cobalt silicide (Co5Si) (No. 123), (110) facet, d_slab = 7.3 Å
functional: HISS
remark: doubtful: it includes the strain energy of another functional's geometry
surface energy per unit area: 0.8 J m⁻²

Li-Mo-Os-Al compound LiMoOsAl (No. 216), (110) facet, d_slab = 4.3 Å
functional: r²SCAN+SOC
surface energy per unit area: 2.3 J m⁻²

BaMgPdAl (R3m), (11-20) surface, 6.7 Å film
functional: mBEEF
remark: doubtful: it includes the strain energy of another functional's geometry
surface energy per unit area: 0.7 J m⁻²

Lu-Ni-Al compound LuNiAl2 (No. 63), (001) facet, d_slab = 13.5 Å
functional: DFT (r2SCAN)
surface energy per unit area: 2.0 J m⁻²

rubidium aluminate(110) surface (No. 122), d_slab = 4.0 Å
functional: hybrid DFT (HSE06)
surface energy per unit area: 1.1 J m⁻²

Hf2GaC (R-3m), (11-20) surface, 9.8 Å film
functional: hybrid DFT (HSE06)
remark: doubtful: it includes the strain energy of another functional's geometry
surface energy per unit area: 2.6 J m⁻²

Ba6PtAs2 (C2/m), (010) surface, 9.2 Å film
functional: rMS-RPBEl
remark: doubtful: it includes the strain energy of another functional's geometry
surface energy per unit area: 0.4 J m⁻²

La-Y-Ag compound La5YAg4 (No. 123), (101) facet, d_slab = 11.0 Å
functional: HISS
remark: doubtful: it includes the strain energy of another functional's geometry
surface energy per unit area: 1.0 J m⁻²

Mg6SSe5(010) surface (No. 12), d_slab = 11.5 Å
functional: MACE-MPA-0 (machine-learned potential)
surface energy per unit area: 0.5 J m⁻²

V-Co compound VCo3 (No. 166), (0001) facet, d_slab = 19.9 Å
functional: DFT (PBEsol)
remark: doubtful
surface energy per unit area: 3.0 J m⁻²

indium aluminum sulfide (InAlS2) (No. 12), (110) facet, d_slab = 10.1 Å
functional: hybrid DFT (HSE06)
remark: doubtful: it includes the strain energy of another functional's geometry
surface energy per unit area: 0.6 J m⁻²

Ag-Ga-Al compound Ag2GaAl4 (No. 166), (11-20) facet, d_slab = 7.5 Å
functional: DFT (PBEsol)
surface energy per unit area: 1.0 J m⁻²

NiSiP2 (P3m1), (11-20) surface, 6.9 Å film
functional: HSE03
remark: doubtful: it includes the strain energy of another functional's geometry
surface energy per unit area: 1.0 J m⁻²

zirconium monogermanide(110) surface (No. 62), d_slab = 5.1 Å
functional: BEEF-vdW
remark: doubtful: it includes the strain energy of another functional's geometry
surface energy per unit area: 1.4 J m⁻²

La2AsSe (P4/mmm), (110) surface, 12.1 Å film
functional: DFT (PBEsol)
surface energy per unit area: 0.6 J m⁻²

Sc-Pd-Al compound Sc4Pd2Al (No. 166), (0001) facet, d_slab = 22.0 Å
functional: DFT (PBEsol)
surface energy per unit area: 1.0 J m⁻²